Simulation summary

PBE predicts that a −1% strained surface of F–Si–Si(O)–H dimers has a strain and crowding energy of 1.29 eV per dimer and an ionisation energy of 5.57 eV.